Simulation summary

AlO4P (#70) | r2SCAN+rVV10 | net spin moment 0.00 μB/atom